{"compound": "cubic Y2O3", "space_group": "Ia-3, no. 206", "system": "Au interstitial", "method": "r2SCAN", "Bader charge of the Au atom (defect charge +4) [e]": 1.09, "Bader charge of the Au atom (defect charge +3) [e]": 0.92, "Bader charge of the Au atom (defect charge +1) [e]": 0.25}